Computed values

Within PET-OMat-S (machine-learned potential), Fe3NiCo2 in Cmmm, orthorhombic is found to have a formation energy of 0.0 eV/atom. YScIn2N4 in I-4m2, tetragonal (under biaxial strain of +4.5% in the (001) plane, other dimensions fixed) was studied in HSE06, where its calculated band gap equals 1.8 eV.